At the PBEsol level, Pb₂La₂S₃OCl₂ (#6) shows an electron band mass of 0.44 m_e.